Simulation summary

[PBEsol on HSE06 geometries] ferroelectric orthorhombic hafnium oxide, F_O–Mg_Hf complex, charge 0, spin 1/2, on the O site with 3 Hf at a mean 2.10 Å, about C1 symmetry, nucleus: Hf with 7 O at 2.02 to 2.27 Å, 2.27 Å from the atom with the most spin (remark: this charge is never the stable one; the electron may be partly the host's own): Voronoi spin population of the atom = -0.009 electrons
[harmonic transition-state theory on rev-vdW-DF2] bond-breaking step NH3* → NH2* + hydrogen adatom on iridium (111) with a preadsorbed CH2CHCH2 density of 1.9 nm⁻², lateral cell area: 1.03 nm² (remark: this method missed its lab check on clean surfaces' barriers; any barrier to entering the layer is left out): log10 γ (reaction probability per gas-phase collision with the surface, no blocking by the layer, 300 °C) = -3.9
[r2SCAN+rVV10//rev-vdW-DF2] the reaction Ru(tmm)(CO)3* → Ru(tmm)(CO)2* + CO* on Ru(10-15) precovered with 11.8 H per nm², 1.69 nm² cell, tmm: trimethylenemethane (remark: the same calculation in rev-vdW-DF2 missed its lab check on clean surfaces' barriers; the clean surface's value is doubtful): TS energy shift, covered minus clean surface, gas-referenced = 1.19 eV
[rev-vdW-DF2] the reaction Sc(Me-amd)Cp2(g) + 1/3 Si3H8(g) → ScSi(s) + 2 CpH(g) + C2H4(g) + 2 HCN(g) + 11/6 H2(g), Me-amd: N,N'-dimethylacetamidinate (remark: this method missed its lab check, putting depositions too far uphill): reaction energy without zero-point or thermal corrections = 6.34 eV, Gibbs free energy change at 200 °C for gaseous reactants and products each at 1 bar = 2.14 eV, Gibbs free energy change at 300 °C for gaseous reactants and products each at 1 bar = 1.37 eV, Gibbs free energy change at 400 °C for gaseous reactants and products each at 1 bar = 0.61 eV
[PBEsol on HSE06 geometries] alpha-Al2O3 (space group R-3c), Mg on Al's site next to Zn on Al's site, charge -1, spin 1/2, about C1 symmetry, nucleus: Mg with 6 O at 1.93 to 2.09 Å, part of the defect, 1.98 Å from the atom with the most spin (remark: HSE06, which gave the structure, may spread the hole too far; the isotropic part lacks core polarization): A_iso(²⁵Mg) = 1.47 MHz, axial component b of the ²⁵Mg hyperfine tensor (A∥ = A_iso + 2b) = -0.29 MHz
[r2SCAN+rVV10] F-covered Ge(110) with one adatom bound to each topmost Ge, etch step (*Ge)(*GeF)2GeF + HF(g) → (*GeF)2GeF2 + *GeH (HF breaking the Ge-Ge back bond), 1.36 nm² slab model: ZPE correction to the activation energy from the adsorbed state = -0.05 eV, zero-point energy correction to the TS energy with respect to the isolated reactants = 0.02 eV, zero-point vibrational energy (ZPVE) correction to the pre-reaction adsorption energy = 0.07 eV, vibrational zero-point correction to the product energy with respect to the infinitely separated reactants = 0.00 eV
[r2SCAN+rVV10] hydroxylated bixbyite In2O3(111) surface with 3.4 bridging OH groups per nm², surface In atom (bonded to 5 O, and to F of the adsorbate; 1.4 Å below the adsorbate-free surface's top heavy atom; one of 2 alike) beside the adsorbed product of the step O-H* + WF6 → O-WF5* + HF, adsorbed at an areal density of 0.56/nm² (remark: the product may have lower forms): minimum In–O bond length = 2.10 Å, longest In-O bond distance = 2.29 Å, distance from surface In to the bonded F atom of the adsorbate = 2.33 Å
[rev-vdW-DF2//r2SCAN+rVV10] initially bare ZrN(100), after replacing 1.2 N per nm² by 3 Cl each, reaction N(surface) + 3/2 Cl2(g) → 3 Cl(surface) + 1/2 N2(g), A = 0.84 nm² per surface cell (remark: not checked against measurements): mean energy of reaction for building up this coverage from zero = -6.01 eV
[DFT (r2SCAN)] amorphous In-Ga-Zn oxide (In:Ga:Zn = 1:4:1), Ga atom (neighbours O at 1.85, 1.88 and 1.89 Å; H at 1.60 Å; nearest metal In at 3.04 Å; 1.6 Å from the defect) at an O vacancy holding one H (charge 0; as H on metal; the missing O was bonded to 2 Ga and 1 Zn; nearest metals Ga at 1.8 Å, Ga at 1.9 Å, Zn at 2.1 Å, Zn at 3.5 Å and In at 3.7 Å) (remark: not checked against measurements; a learned potential made the glass; it may ionize in a larger cell; this method's Ga and In couplings were 30 to 70% too small in two measured radicals; the isotropic part lacks core polarization; this form is never the stable one in HSE06): a_iso for ⁶⁹Ga = 1260 MHz, principal hyperfine parameter Aii(⁶⁹Ga), smallest by absolute value = 1230 MHz, intermediate-magnitude principal value of the ⁶⁹Ga hyperfine tensor = 1231 MHz, ⁶⁹Ga hyperfine tensor eigenvalue of greatest magnitude = 1320 MHz
[TASK on r2SCAN geometries] Ge-doped InGaZnO4 (R3m, 4% of Zn sites, 4.9×10²⁰ cm⁻³), ordered uncharged dopants in a crystal with separate gallium and zinc layers, r2SCAN-optimized lattice of the undoped material, spin-orbit effects ignored (remark: not checked against measurements): Fermi energy referenced to the CBM (RBA, dopant-free host, same electron density) = 1.051 eV, rigid-band DOS at EF of the host at the same n-type carrier concentration = 1.7e+21 per eV per cm³
[DFT (r2SCAN)] TiAl3 (titanium trialuminide) (space group No. 139), Rh_Ti (remark: not checked against measurements): Rh impurity formation energy, referenced to bulk Rh and bulk Ti = -0.11 eV
[TASK] O vacancy with Mg in place of Hf beside it near the interface of amorphous HfO2 on amorphous SiO2, in the amorphous HfO2, 1.2 Å away from interface 1 (remark: one site in one model; a metastable level in HSE06; the glass itself may hold the carrier; a nearby site is lower; a lower state of another sort isn't counted; the same calculation in HSE06 missed its lab check): 0/-1 CTL referenced to the VBM of amorphous HfO2 = 4.55 eV
[DFT (r2SCAN)] low quartz (silica), Hf_Si–Mg_Si complex, ground-state configuration in each charge state (remark: the pair may not be bound; depends on the cell's size; not checked against measurements): pressure derivative of the (-1/-2) level position above the valence-band maximum = 49 meV/GPa, ∂(E_CBM − ε(-1/-2))/∂P = 44 meV/GPa
[HSE06-D3(BJ)//r2SCAN+rVV10] amorphous Si2N2O with 1.7 × 10¹⁴ NH2/cm², 3.4 × 10¹⁴ OH/cm² and 3.4 × 10¹⁴ NH/cm², etch step (*N)(*O)2Si(NH2) + HF(g) + NH3(g) → (*N)(*O)2SiF + NH3(g) + NH3(g) (HF replacing NH2, with NH3 as the proton's relay), at the silicon atom that originally has 1.63 and 1.64 Å Si-O bonds and 1.71 and 1.72 Å Si-N bonds, losing the 1.71 Å bond, 1.18 nm² per cell (remark: r2SCAN+rVV10 missed its lab check on barriers; a higher saddle may lie on the way; its edge-sharing tetrahedra may be unusually reactive; one patch of a glass that a learned potential made; one site of one small amorphous model; the saddle covers only a later part of the step; the saddle may be that of another motion; the surface is metastable, as it has a lower form): TS energy relative to isolated reactants = -1.13 eV, max(E_later − E_earlier) over all pairs of states on the reaction pathway, desorption included = 1.32 eV
[CCSD(T)//ωB97X-D3(BJ)] vapor-phase GeH2 insertion into a bond of Si(CH3)4 producing CH3GeH2Si(CH3)2CH3 (remark: the same calculation in ωB97M-V missed its lab check on activation energies; its basis overbinds saddles with such heavy atoms, so the barrier is probably too low): enthalpy of activation at 298 K (singlet pathway, from separated reactants) = 62.0 kJ/mol
[RPBE//r2SCAN+rVV10] rearranged form of bare C54-TiSi2(001), after adsorbing 3.8 N per nm², removal of one surface atom as Ti(g), 1.57 nm² cell (remark: not checked against measurements; a rebuilt layer, which a real surface needn't reach; an upper bound): lowest-energy removal cost among the sites examined, any ligands taken off the surface = 7.23 eV